{"compound": "6-cation-layer unsupported (101) slab of polar Pmn2_1 HfO₂", "system": "indexed on a 3.4 × 5.1 × 3.8 Å cell, with 2 H2O taken up on each face per 26 Å² cell, faces named by its polarization as cut", "method": "r2SCAN+rVV10", "remark": "not checked against measurements; the film left that phase as it relaxed, and what it became depends on the search", "spacing between cation layers 1 and 2 (counted from the polarization's positive face) [Å]": 2.328, "spacing between cation layers 2 and 3 (counted from the polarization's positive face) [Å]": 2.695, "spacing between cation layers 3 and 4 (counted from the polarization's positive face) [Å]": 2.337, "spacing between cation layers 4 and 5 (counted from the polarization's positive face) [Å]": 2.693, "spacing between cation layers 5 and 6 (counted from the polarization's positive face) [Å]": 2.310}
{"compound": "a free-standing (011) film of 8 cation layers cut from monoclinic (P21/c) Hf0.5Zr0.5O2", "system": "Hf and Zr in alternate planes, with 3 HF taken up on each face per 38 Å² cell", "method": "r2SCAN+rVV10", "remark": "not checked against measurements; sensitive to the arrangement of H", "spacing between cation layers 1 and 2 (counted from the face with the higher vacuum level) [Å]": 1.606, "spacing between cation layers 2 and 3 (counted from the face with the higher vacuum level) [Å]": 2.110, "spacing between cation layers 3 and 4 (counted from the face with the higher vacuum level) [Å]": 1.582, "spacing between cation layers 4 and 5 (counted from the face with the higher vacuum level) [Å]": 2.125, "spacing between cation layers 5 and 6 (counted from the face with the higher vacuum level) [Å]": 1.582, "spacing between cation layers 6 and 7 (counted from the face with the higher vacuum level) [Å]": 2.107}